Computed values

LaTaO4 (Cmc21)
functional: HSEsol
theoretical band gap: 4.9 eV

InAl4Sb5 (Imm2), (100) slab, d_slab = 8.9 Å
functional: DFT-PBE
average nearest-neighbor distance ⟨d_NN⟩: 2.702 angstrom
distance between the top and bottom atomic planes of the slab: 7.410 angstrom
shortest interatomic distance d_min: 2.672 angstrom

GeSi3 (Imm2), (010) surface, 19.2 Å film, hydrogen-capped
functional: revPBE
theoretical band gap: 0.6 eV

Hf2Zr3N5 (C2/m), V(Zr)⁰ center (site 1 of 2), supercell size: 30 atoms
functional: DFT (LDA)
DOS near E_F (about ±0.4 eV): 0.257 states/eV per atom

CoRu3Si8 (Pm-3m)
functional: DFT-r2SCAN
remark: doubtful: it includes the strain energy of another functional's geometry
enthalpy of mixing ΔH_mix from the Fm-3m end members CoSi2 and RuSi2: -18.38 meV/atom

In2Ga3AlSb6 (P3m1), S substituting for Sb (site 6 of 6), 1 in 18
functional: DFT-PBEsol
substitutional energy: -0.2 eV

InSb (Cmcm), V(Sb)⁰ center (next to 6 In), supercell size: 24 atoms
functional: DFT-r2SCAN
DOS near E_F (about ±0.4 eV): 0.402 states/eV per atom

Mg2CdC3N6 (C2/m)
functional: PET-MAD-S 1.6 (machine-learned potential)
transverse acoustic velocity v_T in polycrystalline form: 3.356 km s⁻¹
Debye temperature Θ_D from the average sound velocity: 494.3 K

TaNbAl6 (C2/m)
functional: DFT-PBEsol
lattice parameter a: 14.30 angstrom
length of lattice vector b: 3.826 angstrom
c: 9.354 angstrom
β (conventional cell): 102.5 deg

Cs3RbCl4 (Cmmm), Rb(Cs)⁰ center (site 2 of 2), pure-element reservoirs, 32-atom supercell
functional: DFT-PBE
E_form: 0.1 eV

AlSb, (11-20)-oriented film, ca. 11 Å thick, outermost antimony exchanged for arsenic
functional: DFT-PBEsol
average nearest-neighbor distance ⟨d_NN⟩: 2.531 angstrom
separation of the outermost nuclei along the surface normal: 8.535 angstrom
distance from a substituted site to the nearest host atom in the film: 2.425 angstrom

W2Mo2Se7Te (Pm)
functional: DFT (LDA)
remark: doubtful
average electron effective mass: 0.55 mₑ

Ta2NbSi6 (C222), (001) slab, d_slab = 13.1 Å
functional: WC
remark: doubtful: it includes the strain energy of another functional's geometry
surface energy per unit area: 2.6 J m⁻²

Cs6O2ICl (P-6m2)
functional: PBE+D3
average electron effective mass: 0.37 mₑ

Pb2SSe (P3m1), (11-20) surface, 6.3 Å film
functional: DFT-PBEsol
E_vac − E_VBM: 4.6 eV

Hg2ZnTe3 (Imm2), (010) slab, d_slab = 13.8 Å
functional: DFT-r2SCAN
E_vac − E_VBM: 5.2 eV

3R-NbS2 (R3m), 2D sheet, 1 layer thick
functional: DFT-PBEsol
E_vac − E_F: 6.1 eV

La-123 (Ba2LaCu3O7), N(O) center (site 4 of 4), sublattice concentration 1/14
functional: DFT-PBE
lattice parameter a: 3.859 angstrom
length of lattice vector b: 4.011 angstrom
c: 11.95 angstrom
⟨d⟩ from the doped site to its 2 NNs: 1.902 angstrom
change in average atomic volume: 0.043 %

RbNaClI (P4mm), (110) slab, d_slab = 6.5 Å
functional: DFT-PBEsol
E_vac − E_VBM: 5.9 eV

CaV2O6 (C2/m), Ca(i)⁰ center, pure-element reservoirs, 27-atom supercell
functional: DFT-PBE
E_form: -3.3 eV

Ga4Al2N3P3 (P3m1), V(P)⁰ center (site 3 of 3), pure-element reservoirs, 36-atom supercell
functional: DFT-PBE
E_form: 1.7 eV

TaWS2Se2 (P-6m2)
functional: PBE+D3(BJ)
lattice parameter a: 3.291 angstrom
c: 12.33 angstrom

ZrO2 (C2/m), V(O)⁰ center (site 4 of 4), supercell size: 36 atoms
functional: DFT-PBEsol
mean outward relaxation of the nearest neighbours around the defect: 0.003 angstrom
greatest distance moved by any host atom: 0.092 angstrom

fluorite-type CoSi2 (Fm-3m), Cu(Co) center, sublattice concentration 1/8
functional: DFT-r2SCAN
DOS near E_F (about ±0.4 eV): 0.258 states/eV per atom